{"compound": "Pd", "space_group": "Fm-3m", "system": "V substituting for Pd, 1 in 27", "method": "HSE06", "substitution energy [eV]": -2.30}
{"compound": "Co3Fe5Pd2", "space_group": "P4/mmm, no. 123", "system": "(101) surface, 10.8 Å film", "method": "PBEsol", "surface energy [J/m2]": 2.54}
{"compound": "Au5Sb3", "space_group": "Pmm2, no. 25", "system": "neutral Au_Sb center (site 3 of 3), 32-atom cell, Au-rich", "method": "HSE06", "remark": "doubtful: it includes the strain energy of another functional's geometry", "formation energy [eV]": 0.38}
{"compound": "LiC2HO2", "space_group": "P-1", "system": "(010) surface, 14.1 Å film", "method": "HSE06@PBE", "electron affinity [eV]": 2.79}
{"compound": "Bi3SbTe4Y8", "space_group": "R-3m, no. 166", "system": "S_Te center (site 1 of 2), 1 in 8", "method": "r2SCAN+D3(BJ)", "substitution energy [eV]": -0.81}
{"compound": "As2SiSr", "space_group": "I-42d, no. 122", "system": "(110) surface, 12.6 Å film", "method": "HSE06", "calculated smallest direct gap [eV]": 1.991}
{"compound": "Bi2Ca3HNa", "space_group": "Immm, no. 71", "system": "(100) surface, 11.5 Å film", "method": "r²SCAN", "work function [eV]": 3.37}
{"compound": "InGaAl3P5", "space_group": "Cm", "system": "neutral Ga-on-Al antisite (site 1 of 3), 30-atom cell, from the pure elements", "method": "PBEsol", "formation energy [eV]": 0.38}
{"compound": "H4La2Po", "space_group": "R-3m, no. 166", "system": "neutral V_Po center, 49-atom cell, from the pure elements", "method": "r²SCAN", "formation energy [eV]": 3.39}
{"compound": "Y2InSn2", "space_group": "P4/mbm", "system": "(100) surface, 3.9 Å film", "method": "HSE06", "remark": "doubtful", "density of states within about 0.2 eV of the Fermi level [states/eV per atom]": 0.672}
{"compound": "Au3Ba2GeSn4", "space_group": "P-4m2, no. 115", "system": "neutral Sn_Au center (5-fold site), 30-atom cell", "method": "r2SCAN+SOC", "density of states within about 0.4 eV of the Fermi level [states/eV per atom]": 0.325}
{"compound": "C6Ta2WZr3", "space_group": "P1, no. 1", "system": "B_C center (next to 2 Ta, 1 W and 3 Zr), 1 in 18", "method": "rev-vdW-DF2", "density of states within about 0.4 eV of the Fermi level [states/eV per atom]": 0.303}
{"compound": "IrPd2Zn5", "space_group": "I4/mmm, no. 139", "system": "(100) surface, 3.9 Å film", "method": "BLYP", "remark": "doubtful", "density of states within about 0.2 eV of the Fermi level [states/eV per atom]": 0.409}
{"compound": "Ga2TeSe", "space_group": "P63mc", "system": "sheet, 1 layer", "method": "HSE06+D3", "cleavage energy [J/m2]": 0.19}
{"compound": "CaGa4Ni", "space_group": "Pmma, no. 51", "system": "neutral V_Ga center (next to 2 Ni), 24-atom cell", "method": "r²SCAN", "density of states within about 0.4 eV of the Fermi level [states/eV per atom]": 0.263}
{"compound": "güggenite (Cu2MgO3)", "system": "P_Mg center, 25% P", "method": "r²SCAN", "lattice constant a [Å]": 4.002, "lattice constant b [Å]": 9.725, "lattice constant c [Å]": 3.013, "mean distance from the doped site to its 6 nearest neighbours [Å]": 1.746}
{"compound": "GeSi3Sn2", "space_group": "P3m1, no. 156", "system": "neutral V_Si center (site 6 of 6), 36-atom cell, from the pure elements", "method": "r2SCAN+SOC", "remark": "doubtful: it includes the strain energy of another functional's geometry", "formation energy [eV]": 1.54}
{"compound": "HfSnGe2O8", "space_group": "Imm2", "system": "neutral Hf-on-Ge antisite (site 1 of 2), 36-atom cell, from the pure elements", "method": "SevenNet-0 (machine-learned potential)", "formation energy [eV]": -5.91}
{"compound": "half-Heusler GePtTi", "method": "HSEsol", "calculated widest gap near the Fermi level [eV]": 1.632, "calculated gap between filled and empty levels [eV]": 1.632}
{"compound": "Cl6Cs2FeLi", "space_group": "Fm-3m, no. 225", "system": "(110) surface, 14.1 Å film", "method": "MS-PBEl", "remark": "not the ground state", "magnetic moment [μB/atom]": 0.50}
{"compound": "Al4LaNb2", "space_group": "I4/mmm, no. 139", "method": "PET-MAD-S 1.6 (machine-learned potential)", "bulk modulus [GPa]": 96}
{"compound": "AuPd4Sc5", "space_group": "P4/mmm, no. 123", "method": "PET-OMat-S (machine-learned potential)", "volume [Å³/atom]": 18.6}
{"compound": "AgInTe2", "space_group": "P3m1", "system": "(11-20) surface, 9.1 Å film", "method": "r²SCAN", "remark": "doubtful: it includes the strain energy of another functional's geometry", "surface energy [J/m2]": 0.15}
{"compound": "Ru3Sn7", "space_group": "Im-3m", "system": "Fe substituting for Sn (7-fold site), 1 in 28", "method": "LDA", "remark": "doubtful: the moment doesn't fit the electron count, so bands are partly filled on this k-mesh", "calculated gap between filled and empty levels [eV]": 0.000}
{"compound": "AlGa4InP6", "space_group": "C2, no. 5", "system": "Cd_In center, 1 in 4", "method": "r²SCAN", "remark": "doubtful", "substitution energy [eV]": 1.24}
{"compound": "GeSb2Se2Te2", "space_group": "Cm, no. 8", "system": "Bi_Te center (next to 3 Ge and 3 Sb), 1 in 12", "method": "MACE-MPA-0 (machine-learned potential)", "remark": "doubtful: it includes the strain energy of another functional's geometry", "substitution energy [eV]": 0.50}
{"compound": "Al2CY6", "space_group": "Fm-3m, no. 225", "method": "r²SCAN", "formation energy [eV/atom]": -0.42}
{"compound": "HfPtSr", "space_group": "P4/nmm, no. 129", "method": "PBEsol", "lowest optical phonon at the zone centre (negative if imaginary) [cm⁻¹]": 65.39}
{"compound": "Fr4OCl2", "space_group": "I4/mmm", "system": "F substituting for O, 1 in 5", "method": "HSE06", "calculated widest gap near the Fermi level [eV]": 1.121, "largest spin moment on one atom [μB]": 0.005}
{"compound": "SrCu2O3", "space_group": "Cmmm", "system": "C substituting for O (6-fold site), 8.33% C", "method": "r²SCAN", "lattice constant a [Å]": 3.975, "lattice constant b [Å]": 11.35, "lattice constant c [Å]": 3.603, "mean distance from the doped site to its 2 nearest neighbours [Å]": 1.797, "change in volume per atom [%]": 2.660}
{"compound": "β-Cr2N", "system": "In_Cr center, 1 in 18", "method": "vdW-DF-cx", "remark": "doubtful: it includes the strain energy of another functional's geometry", "substitution energy [eV]": 3.30}
{"compound": "Ca4GeS5", "system": "(100) film, about 9 Å thick (on the ordered crystal's own axes), with Pb for the outermost Ca", "method": "PBEsol", "ionization potential [eV]": 4.39}